{"compound": "aluminium", "space_group": "Fm3̄m, #225", "system": "in shear on (111) along [11-2], other stresses relaxed", "method": "r2SCAN", "bond length d of the most stretched Al–Al pair at a shear strain of 0% [Å]": 2.820, "bond length d of the most stretched Al–Al pair at a shear strain of 1.4% [Å]": 2.839, "bond length d of the most stretched Al–Al pair at a shear strain of 3.5% [Å]": 2.868, "bond length d of the most stretched Al–Al pair at a shear strain of 7% [Å]": 2.921, "bond length d of the most stretched Al–Al pair at a shear strain of 10.5% [Å]": 2.978, "bond length d of the most stretched Al–Al pair at a shear strain of 14% [Å]": 3.039}